DFT results

1. trigonal YOF, Si interstitial (Si$_{\mathrm{i}}$): DD-RSH-CAM (remark: this charge state isn't settled) nearest-neighbour Si–O distance, charge state -4 1.74 Å